First-principles data

Formula & Symmetry & System & Method & Remark & Result & measured \\
\hline
Ge-III(001) & - & slab thickness 7.2 Å, H-passivated & r2SCAN meta-GGA & - & conduction band minimum below the vacuum level 3.6 eV & - \\
zinc-blende SiGe & F-43m & (110) surface, 4.0 Å film, hydrogen-capped & HSE06@PBE & - & IP 5.4 eV & - \\
triclinic Ti6CN5 & P-1, No. 2 & F_N (site 1 of 3), substitution level 1/10 & DFT (PBEsol) & - & density of states within about 0.4 eV of the Fermi energy 0.408 states/eV per atom & - \\
hcp Pt & - & - & DFT (PBE) & - & unit cell dimension a 2.758 angstrom; c 4.776 angstrom; ρ_calc 20.59 g/cm3; mean distance to the closest neighbouring atom 2.758 angstrom; minimum nearest-neighbour distance 2.758 angstrom & Pt (fcc, Fm-3m): density = 21.4 g/cm³ (293 K) \\
BaFe2S3 & Cmcm & (110) surface, 13.5 Å film & DFT (PBE) & doubtful & surface energy σ 0.3 J/m² & - \\
monoclinic TaNbO5 & P2/m, No. 10 & neutral V_Ta, supercell size: 28 atoms, reference: pure elements & DFT (PBEsol) & doubtful & formation energy E_f 18.4 eV & - \\
WSSe & P3m1 & neutral Se vacancy (site 4 of 4), 36-atom cell, from the pure elements & PET-MAD-S 1.6 (machine-learned potential) & doubtful: it includes the strain energy of another functional's geometry & formation energy E_f 2.8 eV & - \\
tetragonal Cd5S3Se2(100) & I-4m2, No. 119 & slab thickness = 8.4 Å & r2SCAN meta-GGA & - & mean distance to the closest neighbouring atom 2.528 angstrom; slab thickness d between the centres of the outermost atoms 6.942 angstrom; minimum nearest-neighbour distance 2.481 angstrom & - \\